First-principles data

Ga$_2$NiCo in P4/mmm / DFT-r2SCAN / bulk modulus B: 179 GPa
Zr$_2$HfN$_4$ in Pnma / DFT-r2SCAN / bulk modulus B: 218 GPa